DFT results

rev-vdW-DF2 run on Mo(CH2CHCH2)Cp(CO)2 adsorbed on Mo(110) precovered with 11.4 H per nm², 1.75 nm² cell (remark: an adsorbed state may be short-lived) finished: shortest bond from adsorbate Mo to surface Mo = 2.69 Å, shortest bond from adsorbate C to surface Mo = 2.06 Å, shortest bond from adsorbate H to surface Mo = 2.15 Å, shortest bond from adsorbate O to surface Mo = 2.05 Å, longest Mo-C bond length within the adsorbate = 2.46 Å, longest C-C bond length within the adsorbate = 1.52 Å